DFT results

Task: estimate the HSE result for the point defect Pb_{Al} in Al2Ti5Zn in C2/m (1 in every 8 substituted).
Answer: substitution energy E_sub 1.21 eV

Task: estimate the rMS-RPBEl result for N10TaV5 in Cm (remark: doubtful).
Answer: CBM effective mass 0.51 m0

Q: What does r²SCAN give for RbO2F2 in C2/m (remark: doubtful: it includes the strain energy of another functional's geometry)?
A: The formation energy is -1.04 eV/atom.

Q: What does PET-OMat-S (machine-learned potential) give for Au2CuNi8 in C2/m?
A: The incompressibility is 182 GPa.